Simulation summary

the reaction O3* → O2* + O* on Rh(211) precovered with 1.7 (MeCp) per nm², 1.78 nm² cell
functional: optB88-vdW//rev-vdW-DF2
remark: the same calculation in rev-vdW-DF2 missed its lab check on clean surfaces' barriers; the layer rearranges into a lower form than its reference; it may split as it lands; the layer has a lower arrangement that the search missed; no saddle was found on the path
peak energy of the proposed pathway relative to the adsorbed products at infinite separation: 2.80 eV

H loss from Si2H6* to give SiH3SiH2* and H* on the Si-terminated (110) facet of Mo3Si already carrying 8.9 Cl adatoms per nm², 1.35 nm² cell
functional: rev-vdW-DF2
remark: this method missed its lab check on clean surfaces' barriers; the layer rearranges into a higher form than its reference, and a lower one may exist; no saddle, and the path may rise further
peak energy of the proposed pathway relative to the adsorbed products at infinite separation: 0.46 eV
barrier along the proposed path, relative to the gas-phase reactant: 0.76 eV

N2O(ads) → N2(ads) + O(ads) on Mo(110) at a CH2CHCHCH2 precoverage of 1.8 nm⁻², 1.12 nm² cell
functional: r²SCAN+rVV10//rev-vdW-DF2
remark: the same calculation in rev-vdW-DF2 missed its lab check on clean surfaces' barriers; the layer has a lower arrangement that the search missed; the layer rearranges into a higher form than its reference, and a lower one may exist; no saddle, as the path falls straight to the products; the top lies below the separated reactants or products
peak energy of the proposed pathway relative to the adsorbed products at infinite separation: 3.57 eV
barrier along the proposed path, relative to the gas-phase reactant: -3.19 eV

the reaction SiH4* → SiH3* + H* on Ru/Si-terminated CsCl-type RuSi(110) precovered with 16.5 Ru per nm², 0.97 nm² cell
functional: optB88-vdW//rev-vdW-DF2
remark: the same calculation in rev-vdW-DF2 missed its lab check on clean surfaces' barriers; the program warned about an electronic state; no saddle, as the path falls straight to the products; a reactant or product has no intact minimum; further bonds break past the saddle
peak energy of the proposed pathway relative to the adsorbed products at infinite separation: 0.21 eV
barrier along the proposed path, relative to the gas-phase reactant: -2.46 eV

H2* → 2 H* on C2H5-precovered Ru(0001) (5.9 C2H5/nm²), 1.02 nm² cell
functional: RPBE//rev-vdW-DF2
remark: no saddle, as the path falls straight to the products
peak energy of the proposed pathway relative to the adsorbed products at infinite separation: 1.12 eV

the reaction SiH3CH3* → SiH2CH3* + H* on Si-terminated PtSi(011) (axes b < a < c) precovered with 17.7 Pt per nm², 1.58 nm² cell
functional: rev-vdW-DF2
remark: this method missed its lab check on clean surfaces' barriers; an adsorbed state may be short-lived; no saddle was found on the path
peak energy of the proposed pathway relative to the adsorbed products at infinite separation: 1.15 eV

O3* → O2* + O* on Ir(111) precovered with 1.9 hfac nm⁻², 1.61 nm² cell, hfac: hexafluoroacetylacetonate
functional: optB88-vdW//rev-vdW-DF2
remark: the same calculation in rev-vdW-DF2 missed its lab check on clean surfaces' barriers; no saddle, as the path falls straight to the products; the top lies below the separated reactants or products
peak energy of the proposed pathway relative to the adsorbed products at infinite separation: 1.98 eV
barrier along the proposed path, relative to the gas-phase reactant: -2.65 eV

elementary step Si2H6* → 2 SiH3* on a CoSi2(111) slab with Si termination and 6.3 CH2CHCH2/nm² precoverage, 1.12 nm² cell
functional: rev-vdW-DF2
remark: this method missed its lab check on clean surfaces' barriers; the surface itself rearranges; the layer rearranges into a higher form than its reference, and a lower one may exist; the search may have missed a lower arrangement of the layer; no saddle, and the path may rise further
peak energy of the proposed pathway relative to the adsorbed products at infinite separation: 1.95 eV